{"formula": "BiCs3", "sg": "Fm-3m", "xc": "r²SCAN+rVV10", "net spin moment [μB per atom]": 0.00}
{"formula": "MgCaF4", "sg": "C2/c", "xc": "r2SCAN", "ρ [g/cc]": 3.18, "energy relative to competing phases [meV/atom]": 36, "cohesive energy of the solid [eV per atom]": 5.22}